r2SCAN meta-GGA gives CuGa2LaPt (P4/nmm, no. 129) a D(E_F) of 0.63 per eV per atom.
r2SCAN meta-GGA predicts that Al7Au12Ba2 (P-6, no. 174) has a D(E_F) of 0.31 per eV per atom.
r2SCAN meta-GGA gives CrO6PdTe (P42nm, no. 102) a D(E_F) of 0.15 per eV per atom.
r2SCAN meta-GGA gives AuCaSb (P63mc, no. 186) a D(E_F) of 0.024 per eV per atom.
r2SCAN meta-GGA gives LiPt6W (P4/mmm, no. 123) a D(E_F) of 0.52 per eV per atom.
r2SCAN meta-GGA predicts that GaLa6Zn2 (Fmmm, no. 69) has a D(E_F) of 0.71 per eV per atom.
r2SCAN meta-GGA predicts that Au2AgIn (Fm-3m) has a D(E_F) of 0.26 per eV per atom.
r2SCAN meta-GGA gives Mg2NiRuSb2 (Ibam, no. 72) a D(E_F) of 0.46 per eV per atom.
r2SCAN meta-GGA gives Ba2Rh3 (Cmce, no. 64) a D(E_F) of 0.58 per eV per atom.
r2SCAN meta-GGA predicts that CaMgCu2Si2 (P-3m1) has a D(E_F) of 0.32 per eV per atom.
r2SCAN+U predicts that La4MgMn3O12 (P-1, no. 2) has a D(E_F) of 0.068 per eV per atom.
r2SCAN meta-GGA predicts that CuIrPdZr (Pmmm, no. 47) has a D(E_F) of 0.19 per eV per atom.
r2SCAN meta-GGA gives TaVRu (P4/nmm) a D(E_F) of 0.57 per eV per atom.
r2SCAN meta-GGA predicts that CuLaMnP2 (I-4m2, no. 119) has a D(E_F) of 0.21 per eV per atom.
r2SCAN+U predicts that InMn2O5 (Cmcm, no. 63) has a D(E_F) of 0.10 per eV per atom.
r2SCAN meta-GGA gives RuIr3Ga4 (I4/mmm) a D(E_F) of 0.17 per eV per atom.
r2SCAN meta-GGA gives C3Sb3Ta4Ti2 (C2/c, no. 15) a D(E_F) of 0.26 per eV per atom.
r2SCAN meta-GGA predicts that Ge4Hf3Zr2 (P21/c, no. 14) has a D(E_F) of 0.55 per eV per atom.
r2SCAN meta-GGA gives Ga9Mg2Zn (P4/mmm, no. 123) a D(E_F) of 0.31 per eV per atom.
r2SCAN meta-GGA gives AgAu6Ga (Amm2, no. 38) a D(E_F) of 0.26 per eV per atom.
r2SCAN meta-GGA gives LaSSe (P4/nmm, no. 129) a D(E_F) of 0.15 per eV per atom.
r2SCAN meta-GGA gives CuIn3Ti12 (P4/mmm, no. 123) a D(E_F) of 0.70 per eV per atom.
r2SCAN meta-GGA predicts that Ba3HfO9Sc2 (P-3m1, no. 164) has a D(E_F) of 0.48 per eV per atom.
r2SCAN meta-GGA predicts that GaIr4Zn3 (I4/mmm, no. 139) has a D(E_F) of 0.36 per eV per atom.